Compound & Case & Method & Remark & Result \\
\hline
amorphous oxide with a metal composition of In:Ga:Zn = 3:1:2 & O atom (bonded to 1 Ga and 3 Zn; 3.49 Å from the defect) at interstitial H (charge -1; as a hydroxyl; nearest metals Ga at 2.3 Å, Zn at 2.5 Å, In at 2.6 Å, In at 2.8 Å and Zn at 2.8 Å) & r²SCAN & such values missed their lab check; a learned potential made the glass; it may ionize in a larger cell; metals trap two of the electrons, and in HSE06 such forms are almost never as stable as charge +1 & ¹⁷O quadrupole coupling C_Q (eQV_zz/h) -3.11 MHz; quadrupole asymmetry parameter η 0.45 \\
indium gallium oxide (amorphous, 3 In per 1 Ga) & O atom (bonded to 2 In and 1 Ga; 2.28 Å from the defect) at an O vacancy (charge +2; the missing O was bonded to 3 In and 1 Ga; nearest metals In at 2.0 Å, In at 2.0 Å, Ga at 2.2 Å, In at 2.6 Å and Ga at 3.7 Å) & HSE06 on r²SCAN geometries & such values missed their lab check; a learned potential made the glass & ¹⁷O quadrupole coupling C_Q (eQV_zz/h) 6.47 MHz \\